First-principles data

An ordered monolayer of the phosphonic acid C2H7O3P (R-PO(OH)2 → RPO3H* + ½ H2, R = ethyl) on pristine (111) facet of Pt (coverage 5 molecules nm⁻², 1 per surface cell) was studied in optB88-vdW on rev-vdW-DF2 geometries (remark: this kind of calculation missed its lab check; such changes were mostly too negative; noisy by about 0.05 eV; includes a rearrangement of the surface), where its work function difference (coated minus uncoated) equals -2.35 eV. An ordered monolayer of the phosphonic acid C6H7O3P (R-PO(OH)2 → RPO3H* + H*, R = phenyl, H* on a surface anion) on bare GeO2(110) in the rutile structure (coverage 2.8 molecules nm⁻², 1 per surface cell) was studied in rev-vdW-DF2 (remark: this kind of calculation missed its lab check; sensitive to the slab's thickness; such changes were mostly too negative), where its ΔΦ (vacuum level shift, no band bending) equals -2.57 eV. Within optB88-vdW on rev-vdW-DF2 geometries, an ordered monolayer of the alcohol C18H38O (R-OH → RO* + ½ H2, R = octadecyl) on pristine (100) facet of Cu (coverage 3.94 molecules nm⁻², 1 per surface cell) (remark: this kind of calculation missed its lab check; such changes were mostly too negative; noisy by about 0.05 eV) is found to have a work function difference (coated minus uncoated) of -0.64 eV.